- AgZnAsO4 (I-4, No. 82): r2SCAN meta-GGA lattice parameter a 5.047 Å, unit-cell parameter c 8.003 Å, D_calc 5.085 g/cc, average nearest-neighbour interatomic distance 1.829 Å
- Ba3B2Sn3O12 (P-62m, No. 189): r2SCAN meta-GGA D_calc 5.876 g/cc, average nearest-neighbour interatomic distance 1.862 Å, lattice parameter a 8.934 Å, unit-cell parameter c 4.013 Å, mean distance d_avg of the 6 nearest atoms from the Sn site 2.071 Å
- In2Ga3AlP6 (P-4m2, No. 115): SG4 elastic constant C13 60.78 GPa, elastic constant C33 118.5 GPa, elastic constant C44 53.92 GPa, Poisson's ratio (Voigt–Reuss–Hill average) 0.276, hardness (Vickers, empirical estimate) 6.340 GPa, longitudinal sound speed in the polycrystalline material 5.713 km/s
- In4AlAs2P3 (Imm2, No. 44): r2SCAN meta-GGA (remark: without LO-TO splitting) highest optical phonon frequency at Γ 388 cm⁻¹
- TiPtSi (P6_3mc, No. 186): AM05 formation enthalpy -1.00 eV/atom
- NaBiSe2 (R-3m, No. 166), in the unit cell of NaErSe2: DFT (PBEsol) average nearest-neighbour interatomic distance 2.908 Å, mean distance d_avg of the 6 nearest atoms from the Bi site 2.904 Å
- LiInGeF6 (P312, No. 149): PET-MAD-S 1.6 (machine-learned potential) B_0 31 GPa
- ilmenite-type NaNbO3 (R-3), -2% biaxial strain in the (0001) plane: HSE06 hybrid DFT calculated band gap 5.75 eV; vs measured: unstrained NaNbO3 (Pbcm): band gap 3.26 eV
- SrCuSF (P4/nmm, No. 129): r2SCAN meta-GGA (remark: without LO-TO splitting) highest optical phonon frequency at Γ 330 cm⁻¹
- KLaSTe (R3m, No. 160): DFT (PBEsol) cell volume per atom 32.6 Å³ per atom
- LaTiCu2Ga (I-4m2, No. 119): DFT-LDA calculated band gap 0.00 eV
- Ta2Ru (P4/mmm): MN15-L electronic DOS in a window of about ±0.2 eV centered on the Fermi energy 0.770 states/eV per atom
- RbIrF6 (R-3m, No. 166): HSE06 hybrid DFT net magnetic moment μ 0.25 μB per atom
- AgInSeS (Pm, No. 6): LAK (remark: doubtful: it includes the strain energy of another functional's geometry) formation enthalpy -0.57 eV/atom
- La2AuAg3 (Pmm2): PET-OMat-S (machine-learned potential) cell volume per atom 24.9 Å³ per atom
- CdZn4S4Se (I-4m2, No. 119): r2SCAN meta-GGA m_h* (harmonic average over directions) 0.388 m_0